Simulation summary

## α-SiO2(0001) (quartz) with 9.7 geminal Si–OH groups per nm², surface Si atom (bonded to 3 O, and to S of the adsorbate; 1.0 Å below the adsorbate-free surface's top heavy atom) beside reacted atomic S (turned into HOS (with OH from the slab, on Si)), adsorbate coverage of 0.70 per nm²
r2SCAN+rVV10 results
remark: other products may be lower
length of the shortest silicon–oxygen bond: 1.62 Å
distance from Si to its farthest bonded O neighbor: 1.63 Å
substrate–adsorbate bond distance d(Si–S): 2.12 Å

## cubic NiSi2 (No. 225), vacancy-mediated potassium diffusion, Si-site substitutional–vacancy pair, vacancy also on the Si site
PBEsol on r2SCAN geometries results
remark: not checked against measurements
Eb(solute–vacancy), with Eb > 0 for attraction: 1.82 eV